Calculated properties

- ScTaO4 (P-4m2): DFT (PBEsol) (remark: doubtful) me* 0.64 m_e
- tetragonal CsBrF (I4/mmm, tetragonal), biaxial ε∥ = -1.5%, (001) plane: DFT (PBEsol) calculated Eg 2.52 eV
- rhombohedral Zn4PbSe5 (R3m, rhombohedral): PET-OMAD-S+D3(BJ) (machine-learned potential) (remark: without LO-TO splitting) top zone-centre optical mode 240 1/cm
- rhombohedral ordered W0.625Mo0.375 (R32, rhombohedral): PET-OMat-S (machine-learned potential) lowest q = 0 optical phonon frequency ν_opt (minus sign if imaginary) 106.0 1/cm
- monoclinic PdPtSi2 (P2_1/m, monoclinic): SCAN average DOS within approximately ±0.2 eV of the Fermi level 0.236 states/eV per atom
- ZnCd2F2Br4 (P4/mmm): PET-MAD-S 1.6 (machine-learned potential) bulk modulus B0 34 GPa
- orthorhombic SnMoO4 (Cmmm, orthorhombic): DFT (PBE) total magnetic moment per atom 0.00 Bohr magnetons per atom
- trigonal AlBN2 (P3m1, trigonal), ε_[11-20] = -1%, uniaxial: DFT (PBEsol) atomic volume 8.2 Å³ per atom